Simulation summary

| Crystal | Case | Functional | Remark | Result |
|---|---|---|---|---|
| a free-standing (101) film of 8 cation layers cut from polar orthorhombic (Pca21) Hf0.5Zr0.5O2 | polar axis c, Hf and Zr in alternate planes, 1×2 cell, with 1 × (F⁻ added on the positive face and O replaced by F on the negative face) per 74 Å² cell | r²SCAN on r²SCAN+rVV10 geometries | not checked against measurements; includes the effect of the field from its faces' net charge; the bare film is only metastable | energy change from the bare film (per pair of charges put on the faces, taking up HF and giving off H2O, negative if favorable) -4.720 eV |
| polar o-phase (Pca21) HfO2 (010) film with 4 layers of metal ions and vacuum on both sides | top and bottom surfaces each with 2 adsorbed H2O per 26 Å² cell, polar direction c | PBEsol on r²SCAN+rVV10 geometries | the same calculation in r2SCAN+rVV10 missed its lab check; the bare film is only metastable | energy change from the bare film (per H2O taken up, negative if favorable) -1.726 eV |
| polar o-phase (Pca21) ZrO2 (101) film with 8 layers of metal ions and vacuum on both sides | polar axis [001], F-substituted surfaces, 2 O per 37 Å² on each face exchanged for 2 F apiece | LDA on r²SCAN+rVV10 geometries | not checked against measurements; includes the effect of the field from its faces' net charge; the bare film is only metastable; it may have no barrier to the lower form; only metastable | energy change from the bare film (per O replaced by 2 F, taking up HF and giving off H2O, negative if favorable) -2.580 eV |